HfZrNb2Ga2 [P4/nmm] by rMS-RPBEl → N(E) within ~0.4 eV of EF 0.758 states/eV per atom